Crystal & Space group & System & Method & Result \\
\hline
Ru$_{5}$Rh$_{7}$ & P2/m & neutral V$_{Rh}$ center (next to 10 Rh and 2 Ru), periodic cell with 24 atoms & vdW-DF & DOS within ~0.4 eV of E$_{F}$ 1.169 states/eV per atom \\
TiPdIn & P63/mmc & neutral N interstitial, 36-atom cell & optB88-vdW & DOS within ~0.4 eV of E$_{F}$ 0.699 states/eV per atom \\
Ba$_{2}$Ag$_{3}$GaAl$_{4}$ & C222 & Sr$_{Ba}$ center, 1-in-6 replacement & HSE06 hybrid DFT & DOS within ~0.4 eV of E$_{F}$ 0.444 states/eV per atom \\
CrPd12Sn3 & P4/mmm & neutral Sn vacancy (site 2 of 2), 32-atom cell & r2SCAN meta-GGA & DOS within ~0.4 eV of E$_{F}$ 0.739 states/eV per atom; spin polarization ratio near the Fermi energy 25.29 %; net μ$_{spin}$ per cell 6.148 μB; maximum spin magnetic moment on a single atom 3.461 μB \\
monoclinic tungsten diphosphide & - & - & OFR2 & DOS within ~0.4 eV of E$_{F}$ 0.321 states/eV per atom \\
Pd$_{3}$Au$_{2}$AgSn$_{6}$ & C2/m & Cd$_{Sn}$ center (next to 2 Ag, 1 Au and 3 Pd), 1-in-18 replacement & HSE06 hybrid DFT & DOS within ~0.4 eV of E$_{F}$ 0.294 states/eV per atom \\
Ge$_{13}$C & I$\bar{4}$m2 & Sb$_{Ge}$ center (site 4 of 7), 1-in-26 replacement & DFT (PBEsol) & DOS within ~0.4 eV of E$_{F}$ 0.169 states/eV per atom \\
Ag$_{7}$Au$_{2}$ & C2/m & - & r²SCAN+SOC & DOS within ~0.4 eV of E$_{F}$ 0.255 states/eV per atom \\